KYW2O8 (C2/c): theory against experiment

Band gap. Experiment gives 4.3 eV (single crystal). Calculations give 4.11 eV with r2SCAN meta-GGA and 5.18 eV with HSE06 hybrid DFT.